Within PET-OMat-S (machine-learned potential), a neutral Ta vacancy in α-Ta2C [P-3m1] (27-atom cell, C-rich) is found to have a formation enthalpy of 3.27 eV.